Calculated properties

Calculations on Ca4Sr2Te3Se3 (C2/m) with MACE-MPA-0 (machine-learned potential) yield a volume of 31 Å³ per atom. Calculations on InMn2CuS4 (I-42m) with PBEsol yield a hole mass (harmonic mean over directions) of 2.279 m_e, a shear modulus (Hill average) of 20.74 GPa, a Young's modulus (Hill average) of 56.43 GPa, a largest spin moment on one atom of 3.832 μB and a Poisson's ratio (Hill average) of 0.361. Calculations on ZrHf2SSe5 (P3m1) with HSE06+D3(BJ) yield a calculated band gap of 0.8 eV. With PET-OMat-S (machine-learned potential), we obtain for Cr5W3 (P4/mmm) a volume of 13 Å³ per atom. Calculations on TaNb2Co6Cu3 (Immm) with PET-OMat-S (machine-learned potential) yield a shear modulus (Hill average) of 54.91 GPa, a Young's modulus (Hill average) of 151.2 GPa, a highest zone-centre vibration of the computed cell of 255.2 cm⁻¹, an energy of mixing from NbCo2Cu and TaCo2Cu in the Fm-3m structure of -0.232 meV/atom, a Poisson's ratio (Hill average) of 0.377 and a longitudinal speed of sound in a polycrystal of 5.254 km/s. Calculations on NaTaF6 (sodium hexafluorotantalate) (P42/mcm) with evGW0@PBEsol yield a calculated smallest direct gap of 11.36 eV. Calculations on GaAl2N2Sb (P21) with PBEsol yield a transverse speed of sound in a polycrystal of 3.474 km/s and an elastic Debye temperature of 469.5 K. With r2SCAN, we obtain for Os3As2 (P-3m1) a lowest optical phonon at the zone centre (negative if imaginary) of 80.21 cm⁻¹. Calculations on ordered Mo0.5W0.5GeSi (Cmmm) with r2SCAN yield an electron-phonon coupling constant λ of 0.089 and an electrons' mean free path at 300 K of 37.22 nm. Calculations on FeP (I41md) with r2SCAN (remark: doubtful) yield a lowest optical phonon at the zone centre (negative if imaginary) of 136.1 cm⁻¹. Calculations on ScAl2N3 (I-4m2) with GAM yield an elastic constant C33 of 237.6 GPa, an elastic constant C44 of 60.83 GPa, a Poisson's ratio (Hill average) of 0.318, a longitudinal speed of sound in a polycrystal of 8.800 km/s, a transverse speed of sound in a polycrystal of 4.542 km/s and an elastic Debye temperature of 662.8 K. Calculations on Nb4N2SnS (P-6m2) with TM yield a density of states within about 0.2 eV of the Fermi level of 0.715 states/eV per atom. With PBEsol+D3(BJ), we obtain for AuAlS2 (P63/mmc) a volume of 18 Å³ per atom. Calculations on SbO2At (Cmcm) (biaxially strained by +1% in the (001) plane) with rVV10 yield a volume of 22 Å³ per atom. With LDA, we obtain for CsPbCl3 (caesium lead chloride) (Cmcm) (remark: doubtful: it relaxed to a cell whose proportions differ from the given one's by over 8%) an energy of formation of -1.7 eV per atom. With PBEsol, we obtain for Sc2MgSeS2Te (P1) a bulk modulus of 23 GPa. With M11-L, we obtain for Al3PAs2 (P63mc) a calculated smallest direct gap of 2.616 eV. Calculations on AgRhMg4 (P4/mmm) with r2SCAN yield a density of states within about 0.2 eV of the Fermi level of 0.264 states/eV per atom. With LDA, we obtain for Sn3SSe5 (P3m1) a volume of 24 Å³ per atom. Calculations on VHf3P4 (P3m1) with HSE06 yield a volume of 17 Å³ per atom. With mBEEF, we obtain for La2CrCoO6 (R-3) (remark: doubtful: it includes the strain energy of another functional's geometry) an energy of formation of -2.8 eV per atom. With r2SCAN, we obtain for IrRu5CrTi (Amm2) (at 12 GPa) a density of states within about 0.2 eV of the Fermi level of 0.941 states/eV per atom. With HSE06, we obtain for ordered Ga0.75Al0.25As0.25Sb0.75 (Pmm2) (biaxially strained by -2.4% in the (100) plane) a calculated band gap of 1.0 eV. Calculations on Cs2PdF3Cl (Amm2) with mBEEF yield a volume of 27 Å³ per atom.